Calculated properties

rev-vdW-DF2//r2SCAN+rVV10 predicts that the reaction O-H* + SiH2(NEt2)2 → O-SiH2(NEt2)* + HNEt2 (first ligand exchange) on hydroxylated monoclinic HfO2(-111), with 2.3 terminal OH, 2.3 bridging OH and 2.3 H2O per nm² (1.31 nm² cell) (remark: not checked against measurements; other bonds change too) has a reaction energy (from the separated reactants to the separated products) of -0.29 eV, a reaction energy (from the separated reactants to the adsorbed products, before desorption) of -0.66 eV and a desorption energy of the gaseous product of 0.37 eV.